Simulation summary

HSEsol predicts that the (11-20) facet of trigonal F6NbZn in P312 (12.5 Å thick film) has an electronic DOS in a window of about ±0.2 eV centered on the Fermi energy of 0.562 states/eV per atom.
r2SCAN+D3(BJ)-ATM predicts that the (11-20) facet of trigonal Cu2Ga2ScY in P-3m1 (4.2 Å thick film) has an electronic DOS in a window of about ±0.2 eV centered on the Fermi energy of 0.885 states/eV per atom.
DFT (LDA) gives the (110) facet of tetragonal Ru3Ta2 in I4/mmm (8.9 Å thick film) an electronic DOS in a window of about ±0.2 eV centered on the Fermi energy of 0.998 states/eV per atom.
rev-vdW-DF2 predicts that the (100) facet of tetragonal Nb6RhW in I4/mmm (4.6 Å thick film) has an electronic DOS in a window of about ±0.2 eV centered on the Fermi energy of 1.314 states/eV per atom.